Computed values

Q: What does optB88-vdW//rev-vdW-DF2 give for the dissociation of adsorbed RuO(CH2CHCHCH2) into adsorbed Ru(CH2CHCHCH2) and O on Ru(10-15) (remark: the same calculation in rev-vdW-DF2 missed its lab check; a bond is so stretched that an adsorbate may be little more than its pieces)?
A: The activation energy from the adsorbed reactant is 0.26 eV.

Task: estimate the RPBE//rev-vdW-DF2 result for the ligand dissociation step Al(CH3CH(CH2)CH3)Br2_ads → AlBr2_ads + CH3CH(CH2)CH3_ads on the Al-terminated Al3Ta(110) slab.
Answer: activation energy from the adsorbed reactant 0.50 eV and apparent activation energy relative to the gas-phase reactant -0.48 eV

Task: estimate the optB88-vdW//rev-vdW-DF2 result for the reaction Ir(CH3C(O)CC(CH3)O)(CO)2* → Ir(CO)2* + CH3C(O)CC(CH3)O* on Ir(211) (remark: the same calculation in rev-vdW-DF2 missed its lab check).
Answer: activation energy from the adsorbed reactant 0.33 eV

Q: What does optB88-vdW//rev-vdW-DF2 give for the reaction MoCl4* → MoCl3* + Cl* on Mo(110) precovered with 7.1 CH3 per nm² (1.12 nm² cell) (remark: the same calculation in rev-vdW-DF2 missed its lab check on clean surfaces' barriers)?
A: The activation energy from the adsorbed reactant is 0.68 eV, the apparent activation energy relative to the gas-phase reactant is -1.47 eV and the ΔE_a,app (covered − clean), with gas-phase reference states is 4.01 eV.

Q: What does optB88-vdW//rev-vdW-DF2 give for the reaction Rh(acac)(CO)2* → Rh(acac)(CO)* + CO* on Rh(111) precovered with 6.4 CH3 per nm² (1.57 nm² cell, acac: acetylacetonate) (remark: the same calculation in rev-vdW-DF2 missed its lab check on clean surfaces' barriers)?
A: The activation energy from the adsorbed reactant is 0.15 eV, the apparent activation energy relative to the gas-phase reactant is -2.65 eV and the ΔE_a,app (covered − clean), with gas-phase reference states is 0.37 eV.

Task: estimate the optB88-vdW//rev-vdW-DF2 result for the cleavage of adsorbed SiCl2OCH(CH2N(CH3)2)(CH3) into surface-bound 1-dimethylamino-2-propoxide and SiCl2 fragments on Ni/Si-terminated NiSi(111) (dmap: 1-dimethylamino-2-propoxide) (remark: the same calculation in rev-vdW-DF2 missed its lab check).
Answer: activation energy from the adsorbed reactant 0.43 eV

Task: estimate the RPBE//rev-vdW-DF2 result for Al(acac)I* → AlI* + acac* on the Al/Ni-terminated NiAl(110) surface (acac: acetylacetonate).
Answer: activation energy from the adsorbed reactant 1.25 eV

Task: estimate the r²SCAN+rVV10//rev-vdW-DF2 result for the dissociation of adsorbed CF2O into adsorbed CF2 and O on Co(0001) (remark: the same calculation in rev-vdW-DF2 missed its lab check).
Answer: activation energy from the adsorbed reactant 0.53 eV and apparent activation energy relative to the gas-phase reactant -0.08 eV